First-principles data

CaLaInBr6 (space group P-6)
functional: r2SCAN, of the electrons alone, at long wavelengths
refractive index: 2.115
optical birefringence: 0.048

Cs4MgI3Br3 (space group R3c)
functional: r2SCAN
average volume per atom: 46.4 Å³ per atom

PdHg2 (space group P4/mmm)
functional: r2SCAN
spectral width of the hyperbolic region: 0.00 eV
chroma C*: 7
lightness in CIE L*a*b* colour space: 81
a* value: -1
b*: 7
minimum plasma energy over polarizations: 5.52 eV

Hg2UO4 (space group P2/m)
functional: r2SCAN+rVV10
crystal density: 9.81 g cm⁻³
E_hull (compound itself excluded from the hull): -10 meV/atom
cohesive energy of the solid: 4.69 eV/atom

RbGaAl2Te5 (space group Cm)
functional: r2SCAN, of the electrons alone
optical birefringence: 0.147
refractive index: 2.552

YBe5 (space group P6/mmm)
functional: r2SCAN
average volume per atom: 11.7 Å³ per atom

LiScPtSn (space group F-43m)
functional: r2SCAN+rVV10, averaged at 300 K
mean hole effective mass m_h*: 0.35 mₑ

SrBe2Si2 (space group I4/mmm)
functional: PBEsol
net spin moment: 0.00 μB/atom

Cd3SnTe (space group R3m)
functional: r2SCAN+rVV10
average volume per atom: 30.4 Å³ per atom

YP2O6F (space group Cmcm)
functional: HSE06
calculated smallest valence-to-conduction band separation at the same k-point: 7.45 eV

GaNbOCl5 (space group P-1)
functional: r2SCAN+D4
calculated band gap E_g: 1.77 eV

SrO (space group P6_3/mmc)
functional: optB86b-vdW
calculated smallest valence-to-conduction band separation at the same k-point: 3.13 eV
expt.: SrO (NaCl structure, Fm-3m): smallest direct gap 5.79 eV (2 K, at X)

Cs2Te (space group Pnma)
functional: HSE06+D3
calculated band gap E_g: 2.79 eV

GaS (space group C2/m)
functional: r2SCAN+rVV10
remark: without LO-TO splitting
highest optical phonon frequency at Γ: 366 cm⁻¹
expt.: GaS (β, P63/mmc): highest zone-centre phonon 357.6 cm⁻¹ (298 K, A1g mode, Raman)

Na2MoO3S (space group P2_1/m)
functional: r2SCAN, of the electrons alone, at long wavelengths
optical birefringence: 0.118
refractive index: 1.755

Mg2PtZn (space group Fm-3m)
functional: r2SCAN
crystal density: 7.98 g cm⁻³
E_hull (compound itself excluded from the hull): 68 meV/atom
cohesive energy of the solid: 3.19 eV/atom
DOS at the Fermi level: 0.27 per eV per atom